Task: estimate the DFT-PBE result for the (0001) surface of LiIr (P-6m2) (another cut).
Answer: surface energy γ 1.68 J m⁻²